HfZrRhCu (No. 38) was studied in r2SCAN meta-GGA (remark: metallic, and in good metals electrons carry most of the heat), where its bulk-to-shear modulus ratio equals 5.46, its longitudinal speed of sound equals 4.21 km/s, its shear-wave speed cs equals 1.62 km/s, its mean sound velocity vm equals 1.83 km/s, its θD equals 210 K and its κ_min equals 0.61 W/m·K.
Within r2SCAN+rVV10, Y6AlBi2 (P-62m) is found to have a bulk elastic modulus of 60 GPa.
Within r2SCAN meta-GGA, BiGaSbO6 (No. 163) is found to have a principal component of the electric field gradient at the bismuth site of -6.18 ×10²¹ V/m², an electric field gradient asymmetry η at the bismuth nucleus of 0.00, a magnitude of CQ(Bi) of 63.0 MHz, a highest NQR transition frequency for Bi of 10.5 MHz, a principal component of the electric field gradient at the gallium site of 2.31 ×10²¹ V/m² and an electric field gradient asymmetry η at the gallium nucleus of 0.00.
SrPdGa6 (No. 123) was studied in r2SCAN meta-GGA, where its Fermi-level DOS projected onto Sr 4d orbitals (per eV per Sr atom) equals 0.24, its Fermi-level DOS projected onto Pd 4d orbitals (per eV per Pd atom) equals 0.12, its Fermi-level DOS projected onto Ga 4s orbitals (per eV per Ga atom) equals 0.050 and its Fermi-level DOS projected onto Ga 4p orbitals (per eV per Ga atom) equals 0.22.